Rb₂KTlF₆ (space group Fm-3m, No. 225) | HSE06 | computed bandgap energy: 5.8 eV
L12 ScPd₃ (space group Pm-3m, No. 221) | r²SCAN | computed bandgap energy: 0.0 eV
Ga₆P₅SCl (space group Pmn2₁, No. 31) | HSE06 | computed bandgap energy: 2.4 eV
Rb₂PtP₂ (space group Cmcm, No. 63) | HSE06 | computed bandgap energy: 1.4 eV
alpha-quartz GeO2 (space group P3121) | DD-RSH-CAM with spin-orbit coupling | computed bandgap energy: 7.9 eV [expt.: band gap 6.6 eV (hexagonal, quartz type)]
CsNb(AsO₄)₂ (space group C2/m, No. 12) | r²SCAN+rVV10 | computed bandgap energy: 3.0 eV
RbZn₂As₂H (space group I4mm, No. 107) | r²SCAN | computed bandgap energy: 0.7 eV
NaCuO2 (space group C2/m) | HSE06 | computed bandgap energy: 2.5 eV
Na₂Te (space group Fm-3m, No. 225) | HSE06 | computed bandgap energy: 2.9 eV
RbGaO₂ (space group Cmce, No. 64) | r²SCAN | computed bandgap energy: 3.6 eV
Li₂SiAs₂ (space group Fdd2, No. 43) | r²SCAN | computed bandgap energy: 1.5 eV
cubic KCaCl₃ | DD-RSH-CAM | computed bandgap energy: 8.4 eV
RhSbS (space group P2₁3, No. 198) | HSE06 | computed bandgap energy: 1.5 eV
TlFeSe₂ (space group Fdd2, No. 43) | HSE06 | computed bandgap energy: 1.5 eV [expt.: TlFeSe2 (C2/m): band gap 0.68 eV (electrical conductivity vs temperature)]
MgAl3Te4I (space group P3m1) | r²SCAN+rVV10 | computed bandgap energy: 1.5 eV
CaMg₂Au₄ (space group I4/mmm, No. 139) | r²SCAN | computed bandgap energy: 0.0 eV
RhI2Cl (space group Cmc21) | HSE06 | computed bandgap energy: 1.9 eV
SrGa₂Se₄ (space group Cccm, No. 66) | HSE06 | computed bandgap energy: 2.8 eV
SrRu2Sb2 (space group I4/mmm) | r²SCAN | computed bandgap energy: 0.0 eV
Cu2CoAlO4 (space group P-3m1) | HSE06 | computed bandgap energy: 2.7 eV
SnC₂SbH₇ (space group R3m, No. 160) | r²SCAN+rVV10 | computed bandgap energy: 1.7 eV
CsZr₂(PO₄)₃ (space group R-3c, No. 167) | DD-r²SCANH with spin-orbit coupling | computed bandgap energy: 8.5 eV
MgZnNBr (space group Pmma, No. 51) | r²SCAN | computed bandgap energy: 2.7 eV
BeCO₃·H₂O (space group P1, No. 1) | HSE06 | computed bandgap energy: 7.5 eV
ZnBe₂N₂ (space group R-3m, No. 166) | r²SCAN | computed bandgap energy: 1.0 eV
K₂BiCuCl₆ (space group R3, No. 146) | HSE06 | computed bandgap energy: 3.7 eV
LiOH (space group P4/nmm) | r²SCAN+D4 | computed bandgap energy: 4.9 eV
V₃Te₄ (space group C2/m, No. 12) | PBEsol | computed bandgap energy: 0.0 eV
WOBr₄ (space group I4, No. 79) | GW (G0W0@r²SCAN) | computed bandgap energy: 2.3 eV
CaSbO₂I (space group I4mm, No. 107) | HSE06 | computed bandgap energy: 2.6 eV
KSr3PaO6 (space group R-3c) | r²SCAN | computed bandgap energy: 3.8 eV
Na₂BaTi₂N₄ (space group I4₁/acd, No. 142) | HSE06 | computed bandgap energy: 2.8 eV